We ran PBEsol on In₃BN₂SbP (No. 8) and found that its shear modulus (Hill average) is 37.12 GPa, its Young's modulus (Hill average) is 97.53 GPa, its Poisson's ratio (Hill average) is 0.314, its longitudinal speed of sound in a polycrystal is 4.764 km/s, its transverse speed of sound in a polycrystal is 2.481 km/s and its elastic Debye temperature is 312.8 K.
We ran PET-OMAD-S (machine-learned potential) on LaAgIn₅ (No. 123) and found that its volume is 24.9 Å³ per atom.
We ran SevenNet-l3i5 (machine-learned potential) on SiGe₄C (No. 8) (remark: doubtful: it relaxed to a cell whose proportions differ from the given one's by over 8%) and found that its shear modulus (Hill average) is 24.95 GPa, its Young's modulus (Hill average) is 66.74 GPa, its highest zone-centre vibration of the computed cell is 515.3 cm⁻¹, its energy of mixing from Si5C and Ge5C in the Imm2 structure is 46.39 meV/atom, its Poisson's ratio (Hill average) is 0.337 and its Vickers hardness (empirical estimate) is 3.768 GPa.
When ordered Cd₀.₂₅Zn₀.₇₅Te (No. 6) is calculated with r2SCAN, the density is 5.633 g/cm³, the mean distance to the nearest neighbour is 2.668 Å, the lattice constant a is 7.231 Å, the lattice constant b is 4.381 Å, the lattice constant c is 7.621 Å and the β of the conventional cell is 90.03 °.
We ran PBEsol+D3 on CaAg₅ (No. 216) and found that its density of states within about 0.2 eV of the Fermi level is 0.449 states/eV per atom.
We ran PET-MAD-S 1.6+D3(BJ) (machine-learned potential) on Fr₂Cs₃NaH₆ (No. 8) and found that its lowest optical phonon at the zone centre (negative if imaginary) is -98.82 cm⁻¹.
We ran HISS on gamma′-Ni3Al (Pm-3m) and found that its volume is 11.0 Å³ per atom.
We ran PBEsol on cubic perovskite BaMoO₃ ((001) in-plane biaxial strain of +3.6%, no out-of-plane cell relaxation) and found that its density of states within about 0.2 eV of the Fermi level is 0.417 states/eV per atom, its energy relative to the unstrained cell is 41.20 meV/atom and its mean in-plane stress, positive in tension is 13.47 GPa.
We ran PET-MAD-S 1.6 (machine-learned potential) on RaSrMgMoO₆ (No. 216) (remark: without LO-TO splitting) and found that its top optical phonon is 741 cm⁻¹.
When indium phosphide is calculated with r2SCAN, the mean lattice thermal conductivity at 300 K is 80.75 W/(m K) and the mean lattice thermal conductivity at 300 K with a single isotope of each element is 81.64 W/(m K). As measured, InP (F-43m) has a thermal conductivity of 70 W/(m K) (cubic).
We ran PBEsol on W₂PtIr (No. 38) and found that its elastic Debye temperature is 369.6 K.
When aluminum monoxide (No. 44) is calculated with PET-OMAD-S (machine-learned potential), the lowest optical phonon at the zone centre (negative if imaginary) is 179.4 cm⁻¹.
When TlSbF6 (R-3) is calculated with LDA, the calculated smallest direct gap is 4.433 eV.
We ran HISS on orthorhombic strontium zirconate (No. 62) (+4.5% shear, axes [010] and [100]) and found that its calculated smallest direct gap is 6.078 eV.
When GaBP₂ (No. 115) (uniaxially strained by +0.5% along [001]) is calculated with PET-OMAD-S (machine-learned potential), the mean lattice thermal conductivity at 300 K is 79.98 W/(m K), the lattice thermal conductivity across the c axis at 300 K is 91.17 W/(m K), the lattice thermal conductivity along the c axis at 300 K is 57.62 W/(m K) and the mean lattice thermal conductivity at 300 K with a single isotope of each element is 87.64 W/(m K).
When SrMg₂SnSi (No. 107) is calculated with r2SCAN (remark: doubtful), the density of states within about 0.2 eV of the Fermi level is 0.278 states/eV per atom.